{"formula": "a-In–Ga–Zn–O with cation ratio In:Ga:Zn = 3:1:2", "case": "O atom (bonded to 2 In, 1 Ga and 1 Zn at 2.05 to 2.17 Å), defect-free, melt-quenched sample 5", "xc": "LAK on r2SCAN geometries", "remark": "such values missed their lab check; a learned potential made the glass", "C_Q(¹⁷O) [MHz]": 2.47}
{"formula": "amorphous In-Ga-Zn oxide (In:Ga:Zn = 1:1:2)", "case": "O atom (bonded to 2 In and 1 Ga at 1.88 to 2.07 Å), defect-free, quenched sample 3", "xc": "HSE06 on r2SCAN geometries", "remark": "such values missed their lab check; a learned potential made the glass", "C_Q(¹⁷O) [MHz]": 4.46}
{"formula": "a-In–Ga–Zn–O with cation ratio In:Ga:Zn = 2:2:1", "case": "O atom (bonded to 3 Ga; 3.59 Å from the defect) at interstitial H (charge -1; as a hydroxyl; nearest metals Zn at 2.3 Å, Ga at 2.4 Å, Ga at 2.4 Å, In at 2.8 Å and In at 2.9 Å)", "xc": "DFT-r2SCAN", "remark": "such values missed their lab check; a learned potential made the glass; it may ionize in a larger cell; metals trap two of the electrons, and in HSE06 such forms are almost never as stable as charge +1", "C_Q(¹⁷O) [MHz]": 5.32, "electric field gradient asymmetry parameter": 0.40}
{"formula": "amorphous In-Zn oxide (In:Zn = 1:2)", "case": "O atom (bonded to 1 In and 3 Zn; 3.56 Å from the defect) at interstitial H (charge +1; as a hydroxyl; nearest metals Zn at 2.4 Å, Zn at 2.6 Å, Zn at 2.6 Å, In at 2.7 Å and Zn at 2.8 Å)", "xc": "LAK on r2SCAN geometries", "remark": "such values missed their lab check; a learned potential made the glass", "C_Q(¹⁷O) [MHz]": 2.86}
{"formula": "a-In–Ga–Zn–O with cation ratio In:Ga:Zn = 10:1:1", "case": "O atom (bonded to 3 In and 1 Zn at 2.01 to 2.36 Å), defect-free, melt-quenched sample 1", "xc": "HSE06 on r2SCAN geometries", "remark": "such values missed their lab check; a learned potential made the glass", "C_Q(¹⁷O) [MHz]": -2.70}
{"formula": "a-In–Ga–Zn–O with cation ratio In:Ga:Zn = 2:1:1", "case": "O atom (bonded to 2 In and 1 Ga; 2.90 Å from the defect) at an O vacancy holding one H (charge +1; as H on metal; the missing O was bonded to 1 In and 2 Ga; nearest metals In at 1.9 Å, Ga at 2.4 Å, Ga at 2.7 Å, Zn at 3.2 Å and Zn at 3.3 Å)", "xc": "HSE06 on r2SCAN geometries", "remark": "such values missed their lab check; a learned potential made the glass", "C_Q(¹⁷O) [MHz]": -4.15}
{"formula": "amorphous In-Ga-Zn oxide (In:Ga:Zn = 4:2:3)", "case": "O atom (bonded to 3 In; 3.95 Å from the defect) at an O vacancy holding two H (charge +2; as one H on metal and a hydroxyl; the missing O was bonded to 4 In; nearest metals In at 2.1 Å, In at 2.3 Å, In at 2.6 Å, In at 2.6 Å and In at 3.3 Å)", "xc": "HSE06 on r2SCAN geometries", "remark": "such values missed their lab check; a learned potential made the glass", "C_Q(¹⁷O) [MHz]": 2.90}
{"formula": "a-InGaZnO₄ at a low density of 5.24 g/cm³", "case": "O atom (of a hydroxyl; neighbours Ga at 2.02 Å (which has 5 O), In at 2.18 Å (5 O); H at 1.002 Å; 1.0 Å from the defect) at interstitial H (charge -1; as a hydroxyl; nearest metals Ga at 2.5 Å, In at 2.6 Å, In at 2.9 Å, Ga at 2.9 Å and In at 3.0 Å)", "xc": "LAK on r2SCAN geometries", "remark": "such values missed their lab check; a learned potential made the glass; metals trap two of the electrons, and in HSE06 such forms are almost never as stable as charge +1; includes a lasting rearrangement of the glass; the sign means little, as η is near 1", "C_Q(¹⁷O) [MHz]": -4.46, "electric field gradient asymmetry parameter": 0.88}